DFT results

* C6H3Cl2NO2 [P2_1/m], at 4 GPa: r²SCAN+D3(BJ) (remark: doubtful: two programs disagree under rVV10) electron effective mass m* 1.88 m0
* Sr2In2Se5 [Ima2]: PBEsol electron effective mass m* 0.26 m0
* C8H18N4O6 [P2_1/c], at 0.5 GPa: HSE06+D3(BJ) electron effective mass m* 4.05 m0
* chalcopyrite silver gallium sulfide [I-42d], (100) plane strained biaxially by -1.6%: PBEsol electron effective mass m* 0.14 m0
* InNbO4 [P2/c], +1.5% uniaxial strain along [010], other dimensions held: PBEsol electron effective mass m* 1.09 m0
* NaCrSe2 [P-3m1]: r2SCAN electron effective mass m* 0.45 m0
* CaZrP2O8 [C2/m]: rSCAN electron effective mass m* 1.70 m0
* PbH3Br [Cmc21], at 2.5 GPa: r²SCAN+D3(BJ) electron effective mass m* 0.30 m0
* Pb2CaB6O12 [R-3], (0001) plane strained biaxially by -2.25%, remaining dimensions unchanged: r²SCAN+rVV10 electron effective mass m* 1.89 m0
* Ge2Bi2Se5, 2D sheet: LDA electron effective mass m* 0.11 m0
* Sr3NiN2O [P4/mmm], (001) plane strained biaxially by +1.5%: r2SCAN (remark: doubtful) electron effective mass m* 2.96 m0
* Ca2Pb2SbPAs2 [P1]: PBEsol (remark: doubtful: the gap is so narrow that the bands may be inverted) electron effective mass m* 0.68 m0
* S2As2O9 [P2_1/c], at 0.5 GPa: r²SCAN+D3(BJ) (remark: doubtful: the result may have an error that comes from the set-up or the analysis) electron effective mass m* 1.69 m0
* 2H-aluminum nitride, [1-100]–[11-20] shear strain: +4.5%: PBEsol+D3(BJ) electron effective mass m* 0.30 m0
* Si2H7NS [Cc]: r²SCAN+rVV10 electron effective mass m* 0.67 m0
* Hf3ZrO8 [Cm]: r2SCAN electron effective mass m* 0.97 m0
* BaSrCa2S8 [P422]: HLE17 electron effective mass m* 0.65 m0
* LaAlWO6 [P312]: GAM electron effective mass m* 1.50 m0
* barium magnesium fluoride (BaMgF4) [Cmcm], under uniaxial strain of +2% in the [010] direction: r2SCAN electron effective mass m* 0.52 m0
* CaTiSeO6 [P312]: TASK electron effective mass m* 0.94 m0
* C14H4O12 [P-1]: SG4 (remark: doubtful) electron effective mass m* 4.63 m0
* MnGe7SeTe7 [Cm]: r2SCAN electron effective mass m* 0.22 m0
* Ba2ZrSnO6 [P4/mmm]: HISS electron effective mass m* 0.40 m0
* Sr2AuSbO6 [C2/m]: r2SCAN (remark: doubtful: two programs disagree under PBEsol) electron effective mass m* 3.47 m0